1. HgSbTe2 (P-6m2, No. 187), (11-20) slab, film 5.2 angstroms in thickness: DFT-LDA (remark: doubtful) N(E) within ~0.2 eV of EF 0.396 states/eV per atom
2. CuNi3Pt2, film, in (001) orientation,, ~12 Å thick ({101} of the parent tetragonal lattice), outermost Ni replaced by Ir: RPBE N(E) within ~0.2 eV of EF 1.332 states/eV per atom, spin polarization ratio near the Fermi energy -23.55 %, highest spin magnetic moment among all atomic sites 0.584 μB
3. Al2CuTi (Pmn2_1, No. 31), (100) slab, film 8.2 angstroms in thickness: GGA-PBE N(E) within ~0.2 eV of EF 0.728 states/eV per atom
4. Ta3CN2 (Amm2, No. 38), (010) slab, film 9.1 angstroms in thickness: GGA-PBEsol N(E) within ~0.2 eV of EF 0.487 states/eV per atom
5. rock-salt InP (Fm-3m, No. 225), (001) slab, film 10.9 angstroms in thickness: RPBE N(E) within ~0.2 eV of EF 0.464 states/eV per atom
6. CdO, film, in (110) orientation,, roughly 8 angstroms thick: GGA-PBE (remark: doubtful) N(E) within ~0.2 eV of EF 0.158 states/eV per atom
7. tetragonal WSi2, (001) slab, film 15.7 angstroms in thickness: GGA-PBEsol N(E) within ~0.2 eV of EF 0.385 states/eV per atom
8. ReSb4 (P-1, No. 2), (010) slab, film 6.5 angstroms in thickness: optB88-vdW N(E) within ~0.2 eV of EF 0.541 states/eV per atom
9. marcasite FeTe2, (010) slab, film 12.3 angstroms in thickness: GGA-PBEsol (remark: doubtful) N(E) within ~0.2 eV of EF 0.749 states/eV per atom
10. NbHfCN (P3m1, No. 156), (11-20) slab, film 9.3 angstroms in thickness: GGA-PBEsol N(E) within ~0.2 eV of EF 0.536 states/eV per atom
11. ErAs (Fm-3m): GGA-PBEsol (remark: not the ground state) N(E) within ~0.2 eV of EF 3.759 states/eV per atom, average band velocity magnitude at EF 0.700 10⁵ m/s, spin polarization ratio near the Fermi energy -90.60 %, highest spin magnetic moment among all atomic sites 2.634 μB
12. NiAgAl2 (R-3m), (11-20) surface, 7.0 Å film: GGA-PBE N(E) within ~0.2 eV of EF 0.611 states/eV per atom
13. rutile-type WO2, (100) slab, film 5.0 angstroms in thickness: GGA-PBEsol N(E) within ~0.2 eV of EF 0.527 states/eV per atom
14. MoN, film, in (11-20) orientation,, ~9 Å thick, outermost Mo replaced by Ti: GGA-PBEsol N(E) within ~0.2 eV of EF 0.457 states/eV per atom, spin polarization ratio near the Fermi energy 17.63 %, highest spin magnetic moment among all atomic sites 0.364 μB
15. Mo2W (Cmcm, No. 63), (001) slab, film 6.7 angstroms in thickness: r²SCAN (remark: doubtful) N(E) within ~0.2 eV of EF 0.814 states/eV per atom
16. VTiGe4 (F222, No. 22), (110) slab, film 8.6 angstroms in thickness: DFT-LDA N(E) within ~0.2 eV of EF 0.660 states/eV per atom, spin polarization ratio near the Fermi energy 9.96 %, highest spin magnetic moment among all atomic sites 1.798 μB
17. CuBi2 (I4/mcm), (101) surface, 4.4 Å film: DFT-LDA (remark: doubtful) N(E) within ~0.2 eV of EF 0.290 states/eV per atom
18. body-centered cubic Ta, (111) slab, film 6.6 angstroms in thickness: GGA-PBEsol N(E) within ~0.2 eV of EF 1.147 states/eV per atom
19. Al4Ti (Immm, No. 71): GGA-PBE N(E) within ~0.2 eV of EF 0.679 states/eV per atom
20. Zr2Cu (I4/mmm, No. 139), (001) slab, film 5.5 angstroms in thickness: GGA-PBEsol N(E) within ~0.2 eV of EF 2.000 states/eV per atom
21. epsilon-TiH2 (I4/mmm): GGA-PBE N(E) within ~0.2 eV of EF 0.417 states/eV per atom
22. GaAlN2, (110) film, about 8 Å thick ({100} on the underlying cubic axes), with B for the outermost Al: DFT-LDA N(E) within ~0.2 eV of EF 0.112 states/eV per atom
23. Co (Fm-3m), (001) surface, 12.3 Å film: GGA-PBE N(E) within ~0.2 eV of EF 1.179 states/eV per atom, spin polarization ratio near the Fermi energy -74.35 %, highest spin magnetic moment among all atomic sites 1.917 μB
24. FeCoB2 (Pmc21): GGA-PBEsol N(E) within ~0.2 eV of EF 0.579 states/eV per atom, spin polarization ratio near the Fermi energy -63.47 %, highest spin magnetic moment among all atomic sites 1.011 μB
25. NiMnTe2 (R-3m, No. 166), (11-20) slab, film 3.8 angstroms in thickness: DFT-LDA (remark: doubtful) N(E) within ~0.2 eV of EF 0.789 states/eV per atom, spin polarization ratio near the Fermi energy 74.83 %, highest spin magnetic moment among all atomic sites 4.261 μB
26. TaN (P6_3/mmc, No. 194), (10-10) slab, film 10.2 angstroms in thickness: GGA-PBEsol N(E) within ~0.2 eV of EF 0.412 states/eV per atom
27. Ge3C (P3m1, No. 156): GGA-PBE N(E) within ~0.2 eV of EF 0.138 states/eV per atom
28. MoTiN2 (P-3m1, No. 164), (10-10) slab, film 7.4 angstroms in thickness: GGA-PBE N(E) within ~0.2 eV of EF 0.582 states/eV per atom
29. body-centered tetragonal Sn (I4/mmm, No. 139), (001) slab, film 10.5 angstroms in thickness: GGA-PBE (remark: doubtful) N(E) within ~0.2 eV of EF 0.589 states/eV per atom
30. MnP, film, in (001) orientation,, ~9 Å thick, outermost P replaced by As: LDA (VWN) (remark: doubtful: the cells may be in different spin or electronic states, so their differences needn't come from the stated change) N(E) within ~0.2 eV of EF 0.793 states/eV per atom, spin polarization ratio near the Fermi energy -18.04 %, highest spin magnetic moment among all atomic sites 1.744 μB
31. Heusler AlRu2Ti: r²SCAN N(E) within ~0.2 eV of EF 0.846 states/eV per atom, average band velocity magnitude at EF 3.507 10⁵ m/s
32. Pt2Mo-type VNi2 (Immm), (110) surface, 10.2 Å film: GGA-PBEsol N(E) within ~0.2 eV of EF 0.917 states/eV per atom